DFT results

Task: estimate the rev-vdW-DF2 result for Al(N(CH₃)₂)2* on Al-terminated Al₃Ta(110).
Answer: net atoms-in-molecules (AIM) charge of the adsorbate -0.36 e, change in work function due to adsorption of one adsorbate per 1.4 nm² -0.85 eV and highest harmonic wavenumber of the adsorbate 2974 1/cm

Q: What does harmonic transition-state theory on RPBE//rev-vdW-DF2 give for the dissociation of adsorbed BHF into adsorbed BH and F on Rh(211) (remark: a lower path, on which other bonds change too, may exist)?
A: The log10 k_f(200 °C) in s⁻¹ is 1.5, the log10 k_f(300 °C) in s⁻¹ is 3.4, the log10 k_f(400 °C) in s⁻¹ is 4.7 and the log10 of the site-normalized backward rate constant in s⁻¹ at unit coverages, 300 °C is 1.8.